Computed values

We ran TASK on oxygen at an interstitial site near the junction of orthorhombic-phase Hf0.5Zr0.5O2(100) and amorphous SiO2 (located 1.2 Å inside the amorphous SiO2 layer from interface 1, coordinated by 1 O + 1 Si at charge +2 and by 1 Hf + 1 Si at charge -2) (remark: one site in one model; includes a wider rearrangement of the stack; the defect moves or rebonds away from this site; its depth differs with its charge; the same calculation in HSE06 missed its lab check) and found that its (+1/0) charge transition level above the VBM of orthorhombic Hf0.5Zr0.5O2 is 1.60 eV.
When hydrogen at an interstitial site near the junction of orthorhombic-phase Hf0.5Zr0.5O2(100) and amorphous Al2O3 (depth of 1.4 Å in amorphous Al2O3 from interface 1, 1 O neighbor(s) in charge state +1, 1 Hf and 1 Zr neighbor(s) in charge state -1) is calculated with HISS (remark: one site in one model; a metastable level in HSE06; the H stays a proton, with its electrons on the stack's own atoms; its depth differs with its charge; the same calculation in HSE06 missed its lab check), the (+1/0) charge transition level above the VBM of orthorhombic Hf0.5Zr0.5O2 is 5.99 eV and the (0/-1) charge transition level above the VBM of orthorhombic Hf0.5Zr0.5O2 is 3.88 eV.